* SrYPt2P2 in No. 164: DFT-r2SCAN mean Bader basin volume (Sr) 18.1 Å³, mean Bader basin volume (Y) 14.3 Å³, mean Bader basin volume (Pt) 24.6 Å³, mean Bader basin volume (P) 20.6 Å³